DFT results

Ba2CaPt4Zn3 (space group #115); r2SCAN; bulk modulus: 70 GPa
AgIn3As2S2 (space group #115); r²SCAN+rVV10; bulk modulus: 61 GPa
Er2YbS4 (space group Pnma); r2SCAN; bulk modulus: 73 GPa
Ba10TiRu4O20 (space group #42); r2SCAN; bulk modulus: 115 GPa